Ag2CuPTe4(102) (I-4, tetragonal) by r2SCAN+rVV10 -> E_surf 0.4 J m-2
CuBeGaSe3 (Cm) by r2SCAN meta-GGA -> computed bandgap 1.0 eV
NbSe5 (Cmcm, orthorhombic) by r2SCAN+rVV10 -> ρ_calc 5.42 g/cm³, decomposition energy (negative if stable) 61 meV/atom, cohesive energy 3.86 eV atom⁻¹, density of states at the Fermi energy 0.24 per eV per atom
Fe2CrGe (Fm-3m, cubic) by r2SCAN meta-GGA -> ΔE_f 0.1 eV atom⁻¹
Y4Sb3Se(201) (Cmmm, orthorhombic) by r2SCAN meta-GGA -> electron work function 3.5 eV
NaTmS2 (R-3m) by r2SCAN+rVV10 (remark: 4f moments left out) -> magnetic moment per atom 0.0 μB per atom
Sr3Si4 (Immm, orthorhombic) by r2SCAN meta-GGA -> lowest E_f (antisite pair) 2.42 eV
MgZn2Se3 (Cc, monoclinic) by HSE06 hybrid DFT -> computed direct gap E_g^dir 2.79 eV
TlLuS2(0001) (R-3m, rhombohedral) by r2SCAN meta-GGA (remark: may be polar) -> E_surf 0.8 J m-2
CuMnO2(100) (C2/m, monoclinic) by r2SCAN+rVV10 -> E_surf 0.6 J m-2
alpha-strontium metatantalate by r2SCAN meta-GGA -> self-trapped hole level depth 2.18 eV, self-trapped hole (STH) binding energy 0.82 eV
Cu2HgGeTeS3(110) (Cm, monoclinic) by HSE06, as a correction to r2SCAN+rVV10 (remark: from the mean of two faces 0.7 eV apart; about 0.4 eV more on a face of like energy; a learned potential puts a cut that couldn't be used 0.08 J/m² lower) -> IP (HSE06, most stable facet) 5.24 eV, electron affinity (EA) from the HSE06 hybrid functional 4.36 eV